Computed values

RbCrSe₂ (space group R3̄m) | DFT (PBEsol) | conduction-band effective mass 0.35 m₀
NbWB2 (space group Amm2) | OFR2 | electronic DOS in a window of about ±0.2 eV centered on the Fermi energy 0.366 states/eV per atom | average band velocity magnitude at E_F 5.939 10⁵ m/s
Fe6GaCd (space group P4/mmm), on the lattice of Fe6GaIn | WC | electronic DOS in a window of about ±0.2 eV centered on the Fermi energy 0.667 states/eV per atom | spin polarization ratio near the Fermi energy -67.95 % | largest atomic spin magnetic moment 2.616 μB
NbCo₂Cu (space group I4/mmm), keeping the MoCo₂Cu lattice | DFT (r2SCAN) | electronic DOS in a window of about ±0.2 eV centered on the Fermi energy 0.712 states/eV per atom | average band velocity magnitude at E_F 3.384 10⁵ m/s | largest atomic spin magnetic moment 0.002 μB
Sc₄In₃N₇ (space group I4/mmm), biaxially strained by +1% in the (001) plane | DFT (PBEsol) | conduction-band effective mass 0.30 m₀
Sn₄Se₅S (space group C2/m) | DFT (r2SCAN) | heat of formation -0.37 eV atom⁻¹
Al₅N₂As₂Sb (space group Cm) | DFT (PBEsol) | electronic DOS in a window of about ±0.2 eV centered on the Fermi energy 0.126 states/eV per atom
Rb2BaSiSe4 (space group I-42m) | DFT-LDA | theoretical lowest direct band-gap energy E_dir 2.081 eV